{"formula": "aluminum tantalum oxide (AlTaO₄)", "sg": "C2/c, no. 15", "xc": "PBEsol", "enthalpy of formation [eV atom⁻¹]": -2.99}
{"formula": "Ba2NbSnO6", "sg": "P4/mmm", "xc": "PBE", "enthalpy of formation [eV atom⁻¹]": -2.50}
{"formula": "hafnium cobalt boride (HfCo₃B₂)", "sg": "R-3m, no. 166", "xc": "PBE", "enthalpy of formation [eV atom⁻¹]": -0.60}
{"formula": "yttrium selenide (Y₂Se₃)", "sg": "R-3m, no. 166", "xc": "LDA", "enthalpy of formation [eV atom⁻¹]": -1.88}